Calculated properties

Crystal, Case, Theory, Remark, Stable charge state q for E_F anywhere in the In0.5Ga0.5As band gap [e]
missing As atom with added Cl near the Al2O3-on-As-terminated-In0.5Ga0.5As(001) interface, "top interface Al2O3/In0.5Ga0.5As(001) with As termination, no. 1, 1.1 Å on the In0.5Ga0.5As side", HSE06, one site in one model; shallow levels aren't counted, 2